DFT results

[r2SCAN+rVV10] borophosphosilicate glass with a 3:2:14 molar ratio of boron to phosphorus to silicon (model composition Si28B6P4O75), reaction P-O + HF → P-F + H-O of one molecule with one P-O bond, reactant state with the molecule adjacent to one representative 1.56 Å bond, target P linked to 4 O, leaving-group O linked to 1 P and 1 Si at 134° to that bond (remark: the glass is a bond-switching model): d(P–O) between the attacked and leaving atoms = 1.55 Å, P–F distance (attacked atom to the molecule's F) = 2.99 Å, r(F_mol···H_transferred) = 0.96 Å, d(O_leaving–H_transferred) = 2.92 Å
[r2SCAN+rVV10] phosphosilicate glass (PSG) with P:Si = 1:8 (Si32P4O74 model), reaction P-O + HCl → P-Cl + H-O of one molecule with one P-O bond, reacted state of one typical bond of 1.57 Å, first shell of 4 O around the attacked P and 1 P + 1 Si around the departing O, whose bond angle is 134° (remark: the glass is a bond-switching model): d(P–O) between the attacked and leaving atoms = 3.20 Å, P–Cl distance (attacked atom to the molecule's Cl) = 1.97 Å, r(Cl_mol···H_transferred) = 3.79 Å, d(O_leaving–H_transferred) = 0.97 Å